First-principles data

PtNiHf₆ in Pm-3 was studied in r²SCAN+rVV10, where its D(E) averaged from about 0.2 eV below to about 0.2 eV above EF equals 1.072 states/eV per atom.